Simulation summary

compound; symmetry; case; functional; remark; result
Sr2SnSbP; Cm; -; LAK; doubtful: it includes the strain energy of another functional's geometry; mixing energy relative to Sr2SnSb2 and Sr2SnP2 in the Cmc21 structure 32.48 meV per atom
Ga2AlAs3; C2; -; r2SCAN; -; direction-averaged hole mass mh (harmonic mean) 0.173 m_e
ScPd2Ni; P4/mmm, tetragonal; neutral scandium vacancy defect, 32-atom cell; PBEsol; -; "average displacement of first-nearest-neighbor atoms away from the defect site -0.055 Å; largest atomic shift in the host crystal 0.076 Å"
GaAl7As4Sb4; R3m, rhombohedral; neutral arsenic vacancy defect (site 1 of 4), 48-atom cell; LDA; doubtful; "total spin magnetic moment of the cell 0.486 Bohr magnetons; highest spin moment of any atom 0.030 Bohr magnetons"
TiCu2Al4; R3m; (11-20) surface, 4.2 Å film; r2SCAN; -; WF 4.2 eV
YZn6Ga2; P4/mmm, tetragonal; calcium-for-yttrium substitution, 1 in 4; r2SCAN; doubtful; substitutional energy 0.4 eV
Y5PtAu4; P4/mmm, tetragonal; (101) surface plane, 10.4 Å film; r2SCAN; -; electronic density of states near the Fermi level (within about 0.2 eV) 0.614 states/eV per atom
Ag2InAsTe4; I-4; Pb substituting for As, 1 in 4; vdW-DF2; -; calculated energy gap between occupied and unoccupied states 0.000 eV
TaNb2Mo8; C2/m, monoclinic; -; PBEsol; -; electronic density of states near the Fermi level (within about 0.4 eV) 0.535 states/eV per atom
MgLaSn2; I-42m; -; r2SCAN+SOC; -; electronic density of states near the Fermi level (within about 0.4 eV) 0.278 states/eV per atom
In6PSb5; C2; -; SevenNet-0+D3(BJ) (machine-learned potential); without LO-TO splitting; top zone-centre optical mode 284 1/cm
Mg2Au3Bi; P4/mmm, tetragonal; (110) surface plane, 9.4 Å film; MS1; doubtful: it includes the strain energy of another functional's geometry; surface energy per unit area 0.7 J/m^2
In2TiO3; Pnma, orthorhombic; (100) surface plane, 6.0 Å film; r2SCAN; -; surface energy per unit area 0.3 J/m^2
Li2PbGeCl6; R3, rhombohedral; antimony-for-germanium substitution, 1 in 4; TASK; -; "total spin magnetic moment of the cell 0.992 Bohr magnetons; highest spin moment of any atom 0.420 Bohr magnetons"
Pt5NiAs; Pmmm, orthorhombic; phosphorus-for-arsenic substitution, 1 in 4; r2SCAN; doubtful: the cells may be in different spin or electronic states, so their differences needn't come from the stated change; "electronic density of states near the Fermi level (within about 0.4 eV) 0.646 states/eV per atom; highest spin moment of any atom 1.324 Bohr magnetons"
wurtzite-derived ZnSiN2; -; antimony-for-zinc substitution, 1 in 8; PBE0-1/3; -; "calculated maximum bandgap in the neighbourhood of the Fermi energy 2.596 eV; calculated energy gap between occupied and unoccupied states 2.596 eV; total spin magnetic moment of the cell 1 Bohr magnetons; highest spin moment of any atom 0.191 Bohr magnetons"